bismuth molybdenum oxide BiMoO4 (P-1, No. 2), temperature: 300; Boltzmann equation in the hybrid HSE06; phonon ⟨Γ/ω⟩ at 300 K (HSE06, BTE): 4.00 %; ratio of coherences' conductivity κ_C to total lattice thermal conductivity at 300 K (Boltzmann equation, HSE06): 19.96 %
Fe2GeO4 (Fd-3m), temperature: 300, grain: 1; Boltzmann equation in the hybrid HSE06; phonon ⟨Γ/ω⟩ at 300 K (HSE06, BTE): 1.88 %; ratio of coherences' conductivity κ_C to total lattice thermal conductivity at 300 K (Boltzmann equation, HSE06): 5.30 %
tetragonal copper chromite (I4_1/amd, No. 141); Boltzmann equation in the hybrid HSE06; phonon ⟨Γ/ω⟩ at 300 K (HSE06, BTE): 2.20 %
Ag2 Ge1 S4 Sr1 (I222, No. 23), temperature: 300; Boltzmann equation in the hybrid HSE06; phonon ⟨Γ/ω⟩ at 300 K (HSE06, BTE): 14.17 %
Cs2Zn3F8 (C2/m); Boltzmann equation in the hybrid HSE06; phonon ⟨Γ/ω⟩ at 300 K (HSE06, BTE): 15.21 %
lanthanum erbium oxide La9ErO15 (P1, No. 1); Boltzmann equation in the hybrid HSE06; phonon ⟨Γ/ω⟩ at 300 K (HSE06, BTE): 16.51 %
CuGeAsTe (Pmn21), temperature: 300; Boltzmann equation in the hybrid HSE06; phonon ⟨Γ/ω⟩ at 300 K (HSE06, BTE): 1.05 %; ratio of coherences' conductivity κ_C to total lattice thermal conductivity at 300 K (Boltzmann equation, HSE06): 0.84 %
scandium molybdenum nitride Sc3MoN4 (I-43m, No. 217), temperature: 300, grain: 50; Boltzmann equation in the hybrid HSE06; phonon ⟨Γ/ω⟩ at 300 K (HSE06, BTE): 0.73 %
magnesium cobalt oxide MgCoO2 (P2_1/m, No. 11); Boltzmann equation in the hybrid HSE06; phonon ⟨Γ/ω⟩ at 300 K (HSE06, BTE): 1.56 %